Simulation summary

crystal; space group; case; method; remark; result
W((CH3)3CN)2(CH3NCH2)(N(CH3)2) adsorbed on W(110); -; -; rev-vdW-DF2; -; "q_ads (Bader) -1.61 e; ΔΦ upon adsorption (1 adsorbate per 1.78 nm²) -1.29 eV; highest harmonic vibrational frequency of the adsorbate 3077 cm⁻¹"
Si(100)-(2×1), with one OH and one H on each dimer, and every OH on the same side of the row; -; reaction O-H* + GaMe3 → O-GaMe2* + CH4 (first ligand exchange), 1.18 nm² cell; rev-vdW-DF2//r2SCAN+rVV10; r2SCAN+rVV10 missed its lab check on barriers; "transition-state energy relative to the adsorbed state 0.79 eV; apparent barrier referenced to separated reactants 0.03 eV; reverse barrier from the adsorbed products 1.51 eV"
clean (110)-oriented InP surface; -; "Hf atom (in Cl3Hf; bonded to 3 Cl, and to P of the surface) of the adsorbed product of the step HfCl4 → HfCl3* + Cl*, coverage 0.68 per nm²"; r2SCAN ΔSCF on r2SCAN+rVV10 geometries; "its lab check passed, but had no case like this; its calibration, in a metal, may not carry over; the product may have lower forms; less sure, as electrons probably drifted into a level that the hole pulls down; less sure for a transition metal in a compound"; Hf 4f7/2 binding energy (referenced to the vacuum level of the adsorbate-free surface, calibrated to one measured line) 22.13 eV
gas-phase dissociation TiCl3(NC4H8)⁺ → TiCl3 + NC4H8⁺ (rearranged); -; ligand: pyrrolidino; ωB97M-V//ωB97X-D3(BJ); "not checked against measurements; the ion is at best metastable"; ΔE_diss(0 K) -0.36 eV
bare Pt(111); -; one impact of a neutral 14.3 eV Xe atom, incident at 45° from the normal, on a line that passes 0.92 Å from Pt at the top and 1.05 Å from Pt at the top, slab at 0 K, depths below the host's highest atom, negative above it; r2SCAN molecular dynamics; one trajectory, not a mean; "slab KE at t = 87.2 fs 1.85 eV; slab KE at t = 94.9 fs 4.74 eV; slab KE at t = 139.2 fs 3.77 eV; slab KE at t = 180.9 fs 2.88 eV; slab KE at t = 201.6 fs 3.39 eV; slab KE at t = 243.4 fs 2.68 eV"
amorphous In-Ga-Zn-O (In:Ga:Zn = 5:1:3); -; "O atom (bonded to 2 In and 1 Ga; 2.86 Å from the defect) at interstitial H (charge +1; as a hydroxyl; nearest metals Zn at 2.4 Å, In at 2.6 Å, Ga at 2.6 Å, In at 2.8 Å and In at 3.1 Å)"; DFT (r2SCAN); "not checked against measurements; a learned potential made the glass; without the cell's charged background, about 0.2 eV higher per unit of positive charge; with the core hole its sign may differ"; "O 1s BE shift (initial state only) vs. mean O BE of the defect-free film 0.02 eV; initial-state chemical shift of the O 1s XPS binding energy from the same atom's defect-free value 0.15 eV"
surface reaction CHCC_ads → CH_ads + C2_ads at the Al/Ir-terminated (110) surface of IrAl; -; -; rev-vdW-DF2; not checked against measurements; reaction energy for separately adsorbed reactants and products -0.23 eV
monoclinic indium gallium zinc oxide InGaZnO4; P2/m; Al(Ga)-V(Zn) complex, Ga and Zn ordered in rows, charge -1, spin 1/2, about C1 symmetry, nucleus: Zn with 4 O at 1.97 to 1.99 Å, 1.99 Å from the atom with the most spin; DD-PBE0 on HSE06 geometries; "this charge is never the stable one; the isotropic part lacks core polarization"; "isotropic hyperfine coupling constant of ⁶⁷Zn -15.8 MHz; ⁶⁷Zn anisotropic hyperfine constant b (A∥ = a + 2b) -1.17 MHz"
cubic Mo; Im-3m; isolated [100] nanowire with a diameter of 0.44 nm, made, 3 atoms per repeat; DFT (r2SCAN); "not checked against measurements; partly reconstructed from the ideal cut; magnetic here, unlike the bulk, perhaps spuriously"; "formation energy per atom relative to the parent bulk crystal at 0 K 2.881 eV per atom; (E − E_bulk)/A at 0 K (A the nominal surface area) 3.21 J/m2"
bare β-Si3N4(0001) surface; -; reaction Hf(NEtMe)4 → Hf(NEtMe)3* + NEtMe* (dissociative adsorption), 1.50 nm² cell; r2SCAN+rVV10; not checked against measurements; "reactant adsorption energy (negative if bound) -6.11 eV; reaction energy at the most stable site found, from separated reactants to product -6.49 eV"
reaction cyclo[CH2CH2CH2CHCHCH]* → chd* + H* on Al-terminated RuAl(100); -; chd: 1,3-cyclohexadiene; harmonic transition-state theory on RPBE//rev-vdW-DF2; -; "log10(k1/s⁻¹), forward step, T = 200 °C -0.5; log10(k1/s⁻¹), forward step, T = 300 °C 1.8; log10(k1/s⁻¹), forward step, T = 400 °C 3.5; base-10 logarithm of the per-site reverse rate constant in s⁻¹ at 300 °C and unit coverages 2.7"
aqueous Ge(SiH3)2F-SiH3 + HF2⁻ reaction (Ge–Si cleavage, SiGe cluster model); -; 3 further explicit waters, etchant at 1 mol/L, direct path with no adduct; r2SCAN-D4/SMD//B3LYP-D4; "this method missed its lab check; the change with temperature is unreliable; ωB97M-V's barriers for Ge and SiGe are far above those from measured etch rates"; log10(k_Eyring/s⁻¹) per bond at 80 °C with 1 mol/L etchant -9.0
a-SiO2 slab with 4.1 surface OH per nm²; -; "reaction O-H* + AlMe2(OiPr) → O-AlMe2* + iPrOH (AlMe2(OiPr) = isopropoxodimethylaluminium) at a full inhibitor layer of acetic acid (bound by AcOH + OH* → C2H3O2* + H2O; 3.4 per nm²), 1.45 nm² cell"; r2SCAN+rVV10; "not checked against measurements; one patch of a glass that a learned potential made; the slab has a lower form"; "transition-state energy referenced to the reactants at infinite separation -0.59 eV; ΔE‡ (from the adsorbed state) 0.88 eV; energy of the adsorbed products relative to the separated reactants -1.23 eV; reaction energy including product desorption, relative to the separated reactants -0.70 eV"
gas-phase dissociative electron attachment e⁻ + TeMe(SiH3) → TeMe⁻ + SiH3; -; -; ωB97M-V//ωB97X-D3(BJ); not checked against measurements; thermochemical reaction threshold ΔE(0 K) 0.97 eV
hydroxylated alpha-Al2O3 (0001) carrying 15.3 × 10¹⁴ bridging OH/cm²; -; "band of the rock of CH3 bonded to Si (mixed with the bend of OH bonded to two Al; the highest in wavenumber of 3 such; 4 modes per cell) at the reacting site after the step O-H* + SiMe3(NMe2) → O-SiMe3* + HNMe2, 1.4 nm² cell"; rev-vdW-DF2; "such values missed their lab check in r2SCAN+rVV10; the product may have lower forms"; intensity-weighted mean harmonic frequency 822 cm⁻¹
an extra Co atom in hydrogenated amorphous silicon carbonitride (SiCN:H) with 39% H; -; mean over cells' lowest sites; DD-PBE0 on r2SCAN geometries; "not checked against measurements; the glass is a bond-switching model; an electronic state is unsure; this method may prefer other sites"; (0/−) charge transition level above the VBM 4.10 eV
4H-SiC; P63mc; Co on Si's site, 4H polytype, charge -1, spin 2, on the hexagonal site of Si, about Cs symmetry, nucleus: Si with 4 C at 1.84 to 1.90 Å, 3.08 Å from the atom with the most spin; hybrid DFT (HSE06); "the ground state is unsure; the isotropic part lacks core polarization"; "²⁹Si a_iso -2.65 MHz; ²⁹Si anisotropic HFCC A_aniso (A∥ = A_iso + 2A_aniso) -0.68 MHz"
hexagonal 4H-LaYbO3; -; stress-free, space group P31c; r2SCAN+rVV10; "not checked against measurements; the 4H hexagonal cell is probably only metastable; the 4H hexagonal cell's phonons weren't tested"; "smallest lattice constant 5.890 Å; intermediate lattice parameter 5.890 Å; maximum lattice parameter 10.421 Å; volume per f.u. 78.26 Å³; Δr_max from ideal atomic positions 1.10 Å"
amorphous In-Ga-Zn-O (In:Ga:Zn = 1:4:1); -; nearest metal to an H on metal at interstitial H (charge -1); r2SCAN ΔSCF; "not checked against measurements; a learned potential made the glass; without the cell's charged background, about 0.2 eV higher per unit of positive charge; some sites include a lasting rearrangement of the glass; most sites probably have a lower form"; "Ga 2p ⟨ΔEb⟩ over 6 Ga sites (zero at the mean Ga binding energy of the film without defects) -0.37 eV; lowest Ga 2p binding energy shift among 6 Ga sites with respect to the Ga average in the defect-free film -0.69 eV; XPS binding-energy shift of Ga 2p from the gallium average in the defect-free film (highest value among 6 sites where the probed atom is Ga) -0.19 eV"
amorphous Ga-Zn-O with Ga:Zn = 5:1; -; "Ga atom (bonded to 4 O; 3.04 Å from the defect) at an O vacancy holding one H (charge +1; as H on metal; the missing O was bonded to 3 Ga; nearest metals Ga at 1.7 Å, Ga at 1.8 Å, Ga at 2.2 Å, Ga at 3.5 Å and Ga at 3.5 Å)"; DFT (r2SCAN); "such values missed their lab check; a learned potential made the glass"; "nuclear quadrupole coupling constant C_Q of ⁷¹Ga 19.9 MHz; electric-field-gradient (EFG) asymmetry η 0.18"
the reaction CH3C(CH)OH* → CH3C(CH)O* + H* on Si-terminated CoSi2(111); -; -; harmonic transition-state theory on rev-vdW-DF2; this method missed its lab check on barriers; "log10(k1/s⁻¹), forward step, T = 200 °C 9.9; log10(k1/s⁻¹), forward step, T = 300 °C 10.5; log10(k1/s⁻¹), forward step, T = 400 °C 10.9; base-10 logarithm of the per-site reverse rate constant in s⁻¹ at 300 °C and unit coverages 3.0"
trigonal YOF; -; Cu(i); r2SCAN with HSE06 band edges; "a lower state may be missing; such peaks were too low in GaN"; photoluminescence peak energy for radiative recombination of a conduction-band electron with the defect in charge state +2 3.84 eV
amorphous In-Ga-Zn-O (In:Ga:Zn = 5:1:6); -; "O atom (bonded to 3 In and 1 Zn; 3.74 Å from the defect) at an O vacancy holding one H (charge +1; as H on metal; the missing O was bonded to 3 In; nearest metals In at 2.1 Å, In at 2.3 Å, In at 2.6 Å, In at 2.9 Å and In at 3.3 Å)"; LAK on r2SCAN geometries; "such values missed their lab check; a learned potential made the glass; the sign means little, as η is near 1"; nuclear quadrupole coupling constant C_Q of ¹⁷O 1.85 MHz
Mo(N(CH3)2)3(NH2) adsorbed on Mo/N-terminated β-Mo2N(001); -; -; optB88-vdW//rev-vdW-DF2; the same calculation in rev-vdW-DF2 missed its lab check; formation energy taking Mo(s), CH4(g), NH3(g) and H2(g) as the reference states 1.78 eV
interstitial N at the coincidence interface of Si-terminated CoSi2(111) with β-Si3N4(0001); -; one solute atom per 0.49 nm², matched at 4:1 surface cells, rotated by 0°, Si3N4 strained by -1.2% and -1.2%; DFT (r2SCAN); "this method missed its lab check; an idealized interface, with no sites tried inside the Si3N4; may not be fully relaxed; the fracture surfaces are metastable"; "solute-induced change in the work of separation per solute atom in the Rice-Wang model, solute on the CoSi2 side after fracture (negative = embrittling) 0.79 eV; solute effect on work of separation, ΔW_sep per unit area, solute on the CoSi2 cleavage surface 0.26 J/m2"
free-standing (101) slab of nonpolar orthorhombic (Pbcn) HfO2 with 8 cation layers; -; indexed on a 4.9 × 5.7 × 5.2 Å cell, with 3 H2O taken up on each face per 41 Å² cell; r2SCAN+rVV10; not checked against measurements; "energy above the monoclinic bulk (space group P21/c), with H2O referenced to the free molecule at 0 K 100.0 meV per cation; parent-crystal ΔE vs. bulk monoclinic (P21/c) 120.4 meV per cation"
2% biaxially tensile-strained free-standing ML 2H-MoS2 containing one Cl_S defect; -; -; hybrid DFT (HSE06); -; "most stable charge state for EF at midgap 1 e; highest stable charge state 1 e; lowest accessible stable charge state q 0.00 e"
orthorhombic zirconium oxide ZrO2; Pca21; Se(O), on the 4a site with 3 Zr + 1 O neighbours at a mean 2.23 Å; DFT (r2SCAN); -; "Bader charge of the Se atom in charge state +4 0.81 e; Bader charge of the Se atom in charge state +2 -0.07 e; Bader charge of the Se atom in charge state 0 -1.00 e"
gaseous CF3CH2CF2; -; -; ωB97M-V//ωB97X-D3(BJ); not checked against measurements; adiabatic IP 8.15 eV
an SnS-type monolayer of SnSe; -; at -2% strain along the zigzag axis with the other axis held, uniform polarization reversal at fixed lattice; r2SCAN+rVV10; not checked against measurements; switching barrier Eb 63.84 meV per 4-atom cell
helium–lanthanum neutral-atom pair in isolation; -; lowest electronic state found, relative to the separate atoms; scalar-relativistic LDA; not checked against measurements; "two-body interaction energy at 0.8 Å separation 63.75 eV; two-body interaction energy at 0.9 Å separation 41.47 eV; two-body interaction energy at 1 Å separation 27.76 eV; two-body interaction energy at 1.1 Å separation 18.94 eV; two-body interaction energy at 1.2 Å separation 13.01 eV; two-body interaction energy at 1.3 Å separation 8.896 eV"
amorphous In-Ga-O with In:Ga = 3:1; -; "O atom (bonded to 2 In and 1 Ga; 3.67 Å from the defect) at an O vacancy (charge 0; the missing O was bonded to 4 In; nearest metals In at 1.8 Å, In at 2.2 Å, In at 2.3 Å, In at 2.4 Å and Ga at 3.6 Å)"; DFT (r2SCAN); "not checked against measurements; a learned potential made the glass; with the core hole its sign may differ"; "O 1s BE shift (initial state only) vs. mean O BE of the defect-free film 0.40 eV; initial-state chemical shift of the O 1s XPS binding energy from the same atom's defect-free value 0.46 eV"